Calculated properties

formula  symmetry  case  theory  result
AgIn  #123  P4/mmm before relaxation  PBEsol  D(E) averaged from about 0.2 eV below to about 0.2 eV above EF 0.335 states/eV per atom; mean Fermi speed 12.30 10⁵ m/s
W  -  -  EAM (force field)  total energy with respect to the face-centered cubic phase -163.1 meV/atom